* Pt3Hg (Pm-3m, No. 221): DFT-r2SCAN density of states within about 0.2 eV of the Fermi level 0.952 states/eV per atom, mean Fermi velocity 4.011 10⁵ m/s
* 2H-AlP, (11-20) in-plane biaxial strain of -3.6%, no out-of-plane cell relaxation: GFN1-xTB (tight binding) (remark: without LO-TO splitting) highest zone-center phonon 425 cm-1
* TiGeO4 (Cmmm, No. 65), same cell size and shape as HfGeO4: DFT-PBEsol lowest optical phonon at the zone centre (negative if imaginary) -147.1 cm⁻¹
* GaBNP (P3m1, No. 156), P = 5 GPa: GW (G0W0 from PBE) calculated band gap 1.5 eV